Q: What does PET-OMAD-S+D3(BJ) (machine-learned potential) give for orthorhombic Mo$_2$Si$_6$W (C222)?
A: The volume per atom is 12.8 Å3/atom.

Task: estimate the r²SCAN result for Bi$_\text{Sc}$ (q = 0) in a sheet of BiGeScTe$_4$ (28-atom cell) (remark: doubtful).
Answer: ionization energy 5.91 eV

Q: What does r²SCAN give for rhombohedral Co$_2$RhRu$_2$(11$\bar{2}$0) surface (R3m) (5.2 Å film) (remark: doubtful: it includes the strain energy of another functional's geometry)?
A: The γ$_{surf}$ is 2.61 J/m2.

Q: What does PBE+D3(BJ) give for Zr2TiSnN4Cl4 (Fmm2)?
A: The ε$_∞$ (isotropic average) is 6.149 and the static refractive index n(0) averaged over directions is 2.480.

Task: estimate the rev-vdW-DF2 result for an atomically thin sheet of monoclinic MoS$_4$Ta (C2/m) (1 layer).
Answer: near-Fermi-level density of states (DOS, window half-width ≈ 0.2 eV) 0.496 states/eV per atom

Task: estimate the GGA-PBEsol result for the (010) surface of NaSc2AgO4 (C2/m) (4.8 Å film).
Answer: ionization energy 3.88 eV

Task: estimate the r²SCAN result for orthorhombic GeHfO$_4$ (Ima2) (remark: doubtful).
Answer: direction-averaged hole mass m$_h$ (harmonic mean) 2.977 m_e

Q: What does GGA-PBE give for corundum-type Ga$_2$O$_3$?
A: The lattice parameter along the a axis is 5.066 angstrom, the unit-cell parameter c is 13.64 angstrom, the D$_{calc}$ is 6.159 g cm⁻³, the mean NN distance is 1.955 angstrom and the shortest nearest-neighbor distance is 1.955 angstrom.
When it is measured, a = 4.982, c = 13.439 Å (corundum) and the density is 6.4762 g/cm³ (α (corundum type), 297 K, X-ray density).

Task: estimate the r²SCAN result for Cd$_\text{In}$ (site 2 of 5) in orthorhombic Ag$_4$BiIn$_7$ (Amm2) (14.3% Cd) (remark: doubtful: the k-mesh, or the interpolation on it, may be too coarse).
Answer: lattice parameter along the a axis 9.912 angstrom, b 5.634 angstrom, unit-cell parameter c 9.785 angstrom and mean dopant–neighbour distance over the 15 closest atoms 3.405 angstrom

Task: estimate the GGA-PBE result for the (001) surface of Ni (Fm-3m) (8.8 Å film).
Answer: γ$_{surf}$ 2.25 J/m2
Experimentally, Ni (Fm-3m) has a mean surface energy of 2.28 J/m² (solid-vapor surface).

Q: What does GGA-PBEsol give for the (11$\bar{2}$0) facet of millerite (NiS) (R3m) (4.7 Å film)?
A: The near-Fermi-level density of states (DOS, window half-width ≈ 0.2 eV) is 0.750 states/eV per atom.

Task: estimate the GGA-PBEsol result for monoclinic Si$_3$Sn(100) surface (C2/m) (6.6 Å film, hydrogen-capped).
Answer: E$_{vac}$ − E$_{CBM}$ 3.62 eV

Task: estimate the GGA-PBEsol result for orthorhombic Na$_3$Pb$_2$ (Cmmm) (remark: doubtful).
Answer: near-Fermi-level density of states (DOS, window half-width ≈ 0.2 eV) 0.302 states/eV per atom

Task: estimate the r²SCAN result for orthorhombic Ge$_3$Ni$_2$PdTaTi$_2$ (Amm2).
Answer: calculated band-gap energy 0.00 eV

Task: estimate the GGA-PBEsol result for the (100) surface of ZrTiGeSi3 (C2) (4.3 Å film).
Answer: WF 4.17 eV

Q: What does r²SCAN give for tetragonal InN$_5$Sc$_3$Y(110) surface (I4mm) (9.2 Å film)?
A: The ionization energy is 3.59 eV.